First-principles data

Hf<sub>6</sub>PdSe<sub>2</sub> (P-62m, No. 189) by r²SCAN => ε<sub>2</sub>^inter(0.5 eV) 72, ε<sub>2</sub>^inter(0.75 eV) 51, ε<sub>2</sub>^inter(1 eV) 34, ε<sub>2</sub>^inter(1.25 eV) 33, ε<sub>2</sub>^inter(1.5 eV) 34, ε<sub>2</sub>^inter(2 eV) 22
TiZn (Pmma, No. 51) by r²SCAN => slope of ln(magnetic moment) vs. ln(volume) 0.71, inverse volume compressibility 113 GPa
Co8Pt3 (C2/m) by r²SCAN => ρλ along the worst axis 11.5 ×10⁻¹⁶ Ω m², current spin polarisation P 51 %
Sc<sub>3</sub>ZrIn (C2/m, No. 12) by r²SCAN => number of electrons in occupied 3d states per Sc atom 1.8, Sc 3d-band center vs. E<sub>F</sub> (occupied states) -1.08 eV, number of electrons in occupied 4d states per Zr atom 3.2, Zr 4d-band center vs. E<sub>F</sub> (occupied states) -1.09 eV, number of electrons in occupied 5s states per In atom 1.3, In 5s-band center vs. E<sub>F</sub> (occupied states) -5.75 eV
Pd<sub>4</sub>InSn (C2/m, No. 12) by r²SCAN => Pd 4d contribution to N(E<sub>F</sub>) in states per eV per Pd atom 0.25, In 5s contribution to N(E<sub>F</sub>) in states per eV per In atom 0.085, In 5p contribution to N(E<sub>F</sub>) in states per eV per In atom 0.33, Sn 5s contribution to N(E<sub>F</sub>) in states per eV per Sn atom 0.11, Sn 5p contribution to N(E<sub>F</sub>) in states per eV per Sn atom 0.40
Ti5ZnBi2 (I4/mcm) by r²SCAN => Bader volume averaged over Ti sites 13.6 Å³, Bader volume averaged over Zn sites 20.2 Å³, Bader volume averaged over Bi sites 30.3 Å³
ordered Mg<sub>0.5</sub>Zn<sub>1.5</sub>Hf (P4/mmm, No. 123) by r²SCAN => average Bader charge of Mg 1.53 e, average Bader charge of Hf 1.00 e, average Bader charge of Zn -1.17 e
NbVSi<sub>2</sub>As<sub>2</sub> (P4mm, No. 99) by r²SCAN => niobium electric field gradient (V<sub>zz</sub>) -3.94 ×10²¹ V/m², (V<sub>xx</sub> − V<sub>yy</sub>)/V<sub>zz</sub> at the Nb site 0.00, magnitude of the Nb quadrupole coupling constant 30.5 MHz, frequency of the uppermost Nb NQR line 5.08 MHz, vanadium electric field gradient (V<sub>zz</sub>) -4.55 ×10²¹ V/m², (V<sub>xx</sub> − V<sub>yy</sub>)/V<sub>zz</sub> at the V site 0.00
LiBa<sub>2</sub>CuAs<sub>2</sub> (P-6m2, No. 187) by r²SCAN+rVV10 => effective mass of electrons in the (001) plane 0.50 m₀, effective mass of electrons along the crystallographic c axis 1.5 m₀
Y2Se2S (Cmcm) by r²SCAN => density-of-states mass of conduction electrons 0.59 m₀, effective density of states in the conduction band at 300 K 1.1e+19 per cm³, CB1–CB2 separation 0.63 eV, m<sub>h</sub> 0.60 m₀, hole density-of-states effective mass 0.66 m₀, 300 K effective density of valence-band states N<sub>V</sub> 1.3e+19 per cm³
C<sub>30</sub>H<sub>18</sub>N<sub>6</sub>O<sub>4</sub>S<sub>12</sub> (P-1, No. 2) by r²SCAN+rVV10 => nearest-neighbour bond length d(H–N) 1.03 Å, nearest-neighbour bond length d(C–H) 1.08 Å, nearest-neighbour bond length d(C–N) 1.16 Å, nearest-neighbour bond length d(C–O) 1.24 Å, minimum C–C interatomic distance 1.35 Å, nearest-neighbour bond length d(C–S) 1.71 Å
TiPdAuZn (F-43m) by r²SCAN => N(E<sub>F</sub>) including spin-orbit coupling 0.72 per eV per atom
CsYCdF<sub>6</sub> (Imma, No. 74) by r²SCAN => nearest-neighbour bond length d(Cd–F) 2.16 Å, nearest-neighbour bond length d(Y–F) 2.16 Å, nearest-neighbour bond length d(Cs–F) 2.90 Å
SrSeO<sub>4</sub> (I4<sub>1</sub>/amd, No. 141) by r²SCAN => nearest-neighbour bond length d(Se–O) 1.64 Å, nearest-neighbour bond length d(Sr–O) 2.53 Å
C8H3ClO3 (P-1) by r²SCAN+rVV10 => E<sub>form</sub> -0.4 eV/atom
Ba2PtSn (P21/m) by r²SCAN => calculated band gap 0.0 eV
RbRuBrCl<sub>6</sub> (P1, No. 1) by r²SCAN+rVV10 => formation energy relative to the convex hull 55 meV per atom, cohesive energy per atom 2.87 eV/atom, mass density 3.10 g/cm³
SrIrSiN (P4/nmm, No. 129) by r²SCAN => second-order elastic constant C<sub>11</sub> 201 GPa, second-order elastic constant C<sub>12</sub> 102 GPa, second-order elastic constant C<sub>13</sub> 87.0 GPa, second-order elastic constant C<sub>33</sub> 237 GPa, second-order elastic constant C<sub>44</sub> 66.1 GPa, second-order elastic constant C<sub>66</sub> 98.9 GPa
Mo5Pt3 (Cmmm) by r²SCAN => ε<sub>2</sub>^inter(0.5 eV) 132, ε<sub>2</sub>^inter(0.75 eV) 91, ε<sub>2</sub>^inter(1 eV) 67, ε<sub>2</sub>^inter(1.25 eV) 55, ε<sub>2</sub>^inter(1.5 eV) 43, ε<sub>2</sub>^inter(2 eV) 33
K<sub>3</sub>LiZr<sub>3</sub>S<sub>8</sub> (R-3m, No. 166) by r²SCAN shifted to the HSE06 gap => refractive index in the long-wavelength limit 2.45, high-frequency dielectric constant 6.00, real refractive index (589 nm) 2.78, long-wavelength Δn 0.290, birefringence value (Δn) at λ = 589 nm 0.524, direct optical absorption onset E<sub>onset</sub> at 1 μm⁻¹ 1.91 eV
HfNiRuGa (F-43m, No. 216) by r²SCAN => number of electrons in occupied 5d states per Hf atom 3.0, Hf 5d-band center vs. E<sub>F</sub> (occupied states) -3.20 eV, number of electrons in occupied 3d states per Ni atom 8.8, Ni 3d-band center vs. E<sub>F</sub> (occupied states) -2.60 eV, number of electrons in occupied 4d states per Ru atom 7.5, Ru 4d-band center vs. E<sub>F</sub> (occupied states) -2.64 eV
Mn<sub>2</sub>GeO<sub>4</sub> (Pbam, No. 55) by HSE06 => max abs(m) in Mn atomic spheres 4.20 μ_B
GaCr4Se8 (F-43m) by HSE06 => calculated band gap in one spin channel 0.89 eV
Fe<sub>2</sub>GeS<sub>4</sub> (Pnma, No. 62) by r²SCAN => density-of-states mass of conduction electrons 1.6 m₀, effective density of states in the conduction band at 300 K 5.2e+19 per cm³, splitting between the lowest CB and the next like-spin CB 0.39 eV, m<sub>h</sub> 6.8 m₀, hole density-of-states effective mass 8.5 m₀, 300 K effective density of valence-band states N<sub>V</sub> 6.2e+20 per cm³
Ag<sub>2</sub>Zn<sub>6</sub>Ga<sub>3</sub> (P-1, No. 2) by r²SCAN => ε<sub>2</sub>^inter(3 eV) 12, ε<sub>2</sub>^inter(5 eV) 2.5
NaEuBO3 (C2/m) by r²SCAN => number of electrons in occupied 2p states per O atom 5.0, VBM-referenced center of mass of the occupied O 2p partial DOS -6.40 eV
Mn<sub>6</sub>NiGaN<sub>2</sub> (Fm-3m, No. 225) by r²SCAN => Bader volume averaged over Mn sites 11.3 Å³, Bader volume averaged over Ni sites 16.5 Å³, Bader volume averaged over Ga sites 18.1 Å³, Bader volume averaged over N sites 9.4 Å³
TaV<sub>4</sub>Mo<sub>5</sub> (P4/mmm, No. 123) by r²SCAN => unscreened free-electron (Drude) plasma energy 7.44 eV, smallest principal Drude plasma energy ħω_p 6.95 eV, lowest plasmon frequency 11.12 eV, −Re(ε)/Im(ε) at a wavelength of 633 nm 0.03, absorptance averaged over the solar spectrum in the opaque limit 33 %, luminous transmittance T<sub>lum</sub> for a 10 nm thin film 15 %
SrPd<sub>2</sub>S<sub>3</sub> (P4<sub>1</sub>2<sub>1</sub>2, No. 92) by r²SCAN shifted to the HSE06 gap => calculated offset of the absorption onset above the band gap 0.37 eV, direct optical absorption onset E<sub>onset</sub> at 10 μm⁻¹ 2.46 eV, α<sub>direct</sub> at λ = 589 nm 0.00 per μm, ideal solar cell efficiency for a 0.5 μm thick absorber with direct absorption only 13.9 %
In<sub>5</sub>AtBr<sub>4</sub> (C2/m, No. 12) by r²SCAN+rVV10 shifted to the HSE06 gap => refractive index at 589 nm at 57° to the c axis 3.28, RI at 589 nm (vibration direction 31° from a) 3.49, b-axis refractive index at 589 nm 3.69
aleksite (PbBi<sub>2</sub>Te<sub>2</sub>S<sub>2</sub>) by r²SCAN+rVV10 => nearest-neighbour bond length d(Pb–S) 2.97 Å, nearest-neighbour bond length d(Bi–S) 3.01 Å, nearest-neighbour bond length d(Bi–Te) 3.03 Å
Ca<sub>2</sub>ZnN<sub>2</sub> (I4/mmm, No. 139) by r²SCAN => Pugh ratio (K/G) 1.81, longitudinal wave speed c<sub>L</sub> 6.52 km/s, speed of sound (transverse waves) 3.68 km/s, mean acoustic wave velocity 4.09 km/s, Debye characteristic temperature 484 K, minimum phonon thermal conductivity 1.2 W/m·K